We ran DFT-LDA on Sn_Ni in Ni₂GeO₄ in Fd-3m (25% Sn doping) (remark: doubtful: the moment doesn't fit the electron count, so bands are partly filled on this k-mesh) and found that its total spin magnetic moment of the cell is 4.447 Bohr magnetons and its largest on-site spin moment is 1.299 Bohr magnetons.